[DFT (r2SCAN)] a-In-Zn-O (cation ratio In:Zn = 1:2), Zn atom (bonded to 5 O; 3.65 Å from the defect) at an O vacancy holding one H (charge +1; as H on metal; the missing O was bonded to 2 In and 2 Zn; nearest metals Zn at 1.9 Å, In at 2.1 Å, In at 2.3 Å, Zn at 2.9 Å and Zn at 3.5 Å) (remark: not checked against measurements; a learned potential made the glass; without the cell's charged background, about 0.2 eV higher per unit of positive charge; with the core hole its sign may differ): initial-state Zn 1s binding energy relative to the average for zinc in the defect-free film = 0.04 eV, ΔEB(Zn 1s, initial state) with respect to the same site in the defect-free cell = 0.08 eV
[ωB97M-V//ωB97X-D3(BJ)] the gas-phase ion-pair formation e⁻ + IrCp(CO)(NMe3) → IrCp(NMe3)⁻ (rearranged) + CO⁺ + e⁻ (remark: not checked against measurements): thermodynamic threshold energy at 0 K = 16.83 eV
[r2SCAN ΔSCF] InGaZnO₄ in the amorphous state, O atom (neighbours Ga at 1.92 Å (which has 5 O), Zn at 1.92 Å (3 O), Zn at 1.97 Å (4 O); 3.32 Å from the defect) at an O vacancy (charge 0; the missing O was bonded to 1 In, 1 Ga and 2 Zn; nearest metals Ga at 1.8 Å, In at 2.3 Å, Zn at 2.5 Å, Zn at 2.5 Å and Zn at 3.2 Å) (remark: not checked against measurements; a learned potential made the glass): ΔEB(O 1s) with respect to the pristine-film O average = 0.09 eV
[scalar-relativistic r2SCAN] neutral N atom interacting with a neutral La atom in vacuum, lowest state found, φ defined by V(r) = (Z_1Z_2e²/4πε_0r)φ(r) (remark: not checked against measurements; r2SCAN's free La atom has a configuration that isn't the lowest in CCSD(T)): screening function Φ(R = 1.4 Å) = -0.000130, screening function Φ(R = 1.5 Å) = -0.000951